Simulation summary

r2SCAN+rVV10 gives the (100) surface of Sr4SnSe5 (I4) (ending in half a plane of SnSe over SrSe) an energy separation of unfilled surface states below the conduction-band bottom of 0.14 eV and an azimuthally averaged tensile surface stress of 0.4 N/m.